DFT results

P21/c Hf0.5Zr0.5O2 co-doped with 6.25% La and 3.12% Ge on the cation sublattice, charge-compensated by vacancies on 1.56% of O sites, stress-free, one quasi-random Zr15Hf14La2GeO63 cell
functional: PBEsol
orientationally averaged static dielectric constant, clamped cell: 20.5
ε_min^S (static, smallest principal value): 17.3
intermediate principal low-frequency dielectric constant at constant strain, ionic plus electronic: 21.4
maximum principal value of the clamped static dielectric tensor (constant strain): 23.0